DFT results

According to RPBE, Sn migration in bulk fcc Ir (remark: the same calculation in r2SCAN missed its lab check) has a substitutional tin energy relative to the most stable tin state there of 0.00 eV and an excess energy of the Sn_Ir–V_Ir defect complex over the most favorable Sn state there of 1.12 eV.

According to DFT (r2SCAN), Sn diffusion along the coincidence interface of Mo(001) with TiN(001) (lattices matched 8:9 by surface cells, in-plane rotation 45°, TiN lattice strained to fit by -0.7% and -0.7%) (remark: this method missed its lab check; an idealized interface) has a substitutional tin energy relative to the most stable tin state there of 0.00 eV, an excess energy of the Sn_Mo–V_Mo defect complex over the most favorable Sn state there of 0.49 eV and an excess energy of interstitial or interstitialcy Sn over the most favorable Sn state there of 2.23 eV.

At the RPBE level, Sn diffusion along the coincidence interface of Cu(111) with Ti(0001) (matched at 4:3 surface cells, rotated by 30°, Ti strained by -0.6% and -0.6%) (remark: the same calculation in r2SCAN missed its lab check; an idealized interface) shows a substitutional tin energy relative to the most stable tin state there of 0.00 eV and an excess energy of the Sn_Cu–V_Cu defect complex over the most favorable Sn state there of 0.30 eV.

According to RPBE, Sn diffusion along the coincidence interface of Cu(111) with Ta-terminated trigonal Ta2N(0001) (lattices matched 13:9 by surface cells, in-plane rotation 13.9°, Ta$_2$N lattice strained to fit by -1.2% and -1.2%) (remark: the same calculation in r2SCAN missed its lab check; an idealized interface) has a substitutional tin energy relative to the most stable tin state there of 0.00 eV and an excess energy of the Sn_Cu–V_Cu defect complex over the most favorable Sn state there of 0.30 eV.